H/Si(111) surface, H-covered everywhere but the reaction site, reaction GeCl4(g) → GeCl3* + Cl* (dissociative adsorption) at two neighbouring top atoms (bare Si and bare Si), 1.15 nm² supercell
functional: RPBE//r2SCAN+rVV10
remark: not checked against measurements
E<sub>ads</sub> of the unreacted molecule (negative = bound): 0.22 eV
overall reaction energy, from the separated reactants to the product: -2.28 eV

α-cristobalite SiO2(101) with 4.9 single silanols per nm², etch step (*O)2(*S)SiF + H2O(g) → (*O)2SiF(OH) + *SH (H2O breaking the Si-S back bond; S in place of one of the site's O neighbours), 1.63 nm² cell
functional: HSE06-D3(BJ)//r2SCAN+rVV10
remark: not checked against measurements
adsorption energy ΔE<sub>ads</sub> of the unreacted species (more negative = more strongly bound): -0.59 eV
energy of the product state with respect to the non-interacting reactants: 0.40 eV
energy of reaction from isolated reactants to product at the most favorable site sampled: 0.21 eV

clean Si(001)-2×1 with a single Ge atom immediately beneath the site, reaction Si2H6(g) → Si2H5* + H* (dissociative adsorption) at the two atoms of one dimer (bare Si and bare Si), 2.36 nm² supercell
functional: r2SCAN+rVV10
remark: not checked against measurements
E<sub>ads</sub> of the unreacted molecule (negative = bound): -0.64 eV
overall reaction energy, from the separated reactants to the product: -2.57 eV